| formula | system | theory | remark | oxygen-17 quadrupolar coupling C_Q [MHz] |
|---|---|---|---|---|
| amorphous InGaZnO4 of low density (5.53 g/cm³) | O atom (bonded to 3 In and 1 Ga; 3.68 Å from the defect) at interstitial H (charge -1; as a hydroxyl; nearest metals Ga at 2.4 Å, Zn at 2.5 Å, Zn at 2.5 Å, Zn at 2.9 Å and Ga at 3.1 Å) | HSE06 on r²SCAN geometries | such values missed their lab check; a learned potential made the glass; it may ionize in a larger cell; metals trap two of the electrons, and in HSE06 such forms are almost never as stable as charge +1; includes a lasting rearrangement of the glass | -2.43 |